First-principles data

Within HSE06 on r2SCAN geometries, a Ga atom (neighbours O at 1.80, 1.82 and 1.86 Å; H at 1.69 Å; nearest metal Ga at 3.15 Å; 1.69 Å from the defect) at an O vacancy holding one H (charge -1; as H on metal; the missing O was bonded to 3 In and 1 Ga; nearest metals Zn at 1.4 Å, In at 1.8 Å, In at 2.3 Å, Ga at 3.0 Å and Ga at 3.5 Å) in reduced-density amorphous InGaZnO<sub>4</sub> (ρ = 5.53 g cm⁻³) (remark: such values missed their lab check; a learned potential made the glass; metals trap two of the electrons, and in HSE06 such forms are almost never as stable as charge +1; includes a lasting rearrangement of the glass) is found to have a C_Q(⁷¹Ga) of -21.5 MHz and an electric field gradient asymmetry parameter of 0.78.